{"formula": "Ti adatom at a close-packed Mo(110) step", "xc": "RPBE", "remark": "the same calculation in r2SCAN+rVV10 missed its lab check on metal adatoms", "atomic adsorption energy at the ascending step edge, relative to the free atom (negative if bound) [eV]": -5.340}
{"formula": "Co adatom at a close-packed Cu(100) step", "xc": "r²SCAN+rVV10", "remark": "this method missed its lab check on metal adatoms", "atomic adsorption energy at the ascending step edge, relative to the free atom (negative if bound) [eV]": -3.929}
{"formula": "single Rh adatom at an A-type step on Rh(111) with In in every other edge site", "xc": "DFT (PBEsol)", "remark": "the same calculation in r2SCAN+rVV10 missed its lab check on metal adatoms; the added element's arrangement is assumed", "atomic adsorption energy at the ascending step edge, relative to the free atom (negative if bound) [eV]": -6.179}
{"formula": "Ru(0001) B step with a triangular microfacet, Ge at every third edge position and a single Ru adatom at it", "xc": "RPBE", "remark": "the same calculation in r2SCAN+rVV10 missed its lab check on metal adatoms; the adatom is metastable, as it's lower once it enters or rearranges the surface; functionals disagree on its spin; the added element's arrangement is assumed", "atomic adsorption energy at the ascending step edge, relative to the free atom (negative if bound) [eV]": -5.104}
{"formula": "a single Ir adatom at an A step (with a square microfacet), with Mg in every second site of its edge, of Ir(111)", "xc": "RPBE", "remark": "the same calculation in r2SCAN+rVV10 missed its lab check on metal adatoms; the adatom is metastable, as it's lower once it enters or rearranges the surface; the added element's arrangement is assumed", "atomic adsorption energy at the ascending step edge, relative to the free atom (negative if bound) [eV]": -6.070}
{"formula": "Mo adatom at a close-packed Ta(110) step", "xc": "r²SCAN+rVV10", "remark": "this method missed its lab check on metal adatoms; the program warned about an electronic state; the slab's magnetism may be an artefact", "atomic adsorption energy at the ascending step edge, relative to the free atom (negative if bound) [eV]": -5.807}